Crystal & Space group & System & Theory & Electron work function [eV] \\
\hline
LaPd6Bi (001) surface & No. 123 & top layer PdBi, then 2 Pd & r2SCAN meta-GGA & 4.30 \\